DFT results

| crystal | space group | theory | remark | result |
|---|---|---|---|---|
| Ta2Se5 | Pmmn | HSE06+D3 | - | electron band mass 0.73 m0 |
| NiBiNO | P4/nmm, no. 129 | r2SCAN+rVV10 | doubtful: it includes the strain energy of another functional's geometry | heat of formation -0.26 eV atom⁻¹ |
| Ti4PtNiAl6 | Imm2, no. 44 | r2SCAN | - | distance from Ti to its farthest first-shell neighbor 2.939 angstrom |
| Mn5CoSn6 | Immm | SevenNet-0 (machine-learned potential) | - | heat of formation -0.03 eV atom⁻¹ |